r2SCAN+D3(BJ) predicts that C₄H₆N₆Se₃ (#15) (remark: doubtful) has a directionally averaged hole effective mass (harmonic mean) of 1.903 mₑ. PBEsol predicts that BaSrSc4O8 (P1) (remark: doubtful) has a directionally averaged hole effective mass (harmonic mean) of 3.544 mₑ. r2SCAN gives LaMnO₆Sb (#149) (at a pressure of 6 GPa) (remark: doubtful) a directionally averaged hole effective mass (harmonic mean) of 2.703 mₑ. mBJ predicts that AgSeO2F (P21/m) (remark: doubtful) has a directionally averaged hole effective mass (harmonic mean) of 3.247 mₑ. PBEsol predicts that BrIn (#221) has a directionally averaged hole effective mass (harmonic mean) of 0.158 mₑ. r2SCAN predicts that AgHgKS₂ (#12) ((010) plane strained biaxially by -3%) (remark: doubtful) has a directionally averaged hole effective mass (harmonic mean) of 0.306 mₑ. rVV10 gives C5H5ClIAs (P21/m) (remark: doubtful) a directionally averaged hole effective mass (harmonic mean) of 2.585 mₑ. r2SCAN+rVV10 predicts that Ga₂Te₅ (#36) has a directionally averaged hole effective mass (harmonic mean) of 0.500 mₑ. r2SCAN gives ilmenite-type ZnSnO3 (R-3) (-3% uniaxial strain along [0001], other dimensions held) a directionally averaged hole effective mass (harmonic mean) of 2.912 mₑ, an E_strain of 8.020 meV per atom and a stress along the uniaxial loading direction (positive for tension) of -7.205 GPa. rVV10 gives C4H10 (P21/c) (at 2 GPa) (remark: doubtful) a directionally averaged hole effective mass (harmonic mean) of 4.734 mₑ. r2SCAN gives BaCaSeTe (#8) a directionally averaged hole effective mass (harmonic mean) of 0.448 mₑ and an energy relative to the R3m ordering of 11.95 meV per atom. TM predicts that scheelite-type O₄VY (-1.5% uniaxial strain parallel to [001]) (remark: doubtful) has a directionally averaged hole effective mass (harmonic mean) of 2.277 mₑ. PBEsol gives BaCaGeS₄ (#11) (-3% uniaxial strain parallel to [100]) a directionally averaged hole effective mass (harmonic mean) of 0.635 mₑ, an E_strain of 3.745 meV per atom and a stress along the uniaxial loading direction (positive for tension) of -1.485 GPa. rVV10 predicts that BaSe₄SrTl₄ (#10) has a directionally averaged hole effective mass (harmonic mean) of 0.353 mₑ, a Hill shear modulus of 15.16 GPa, a polycrystalline Young's modulus (Hill) of 38.52 GPa and a Hill-averaged Poisson ratio of 0.270. r2SCAN predicts that As₂O₆Pb (#162) (fixed PbV₂O₆ cell) has a directionally averaged hole effective mass (harmonic mean) of 0.640 mₑ. r2SCAN predicts that C₃Y₄ (#220) has a directionally averaged hole effective mass (harmonic mean) of 0.224 mₑ.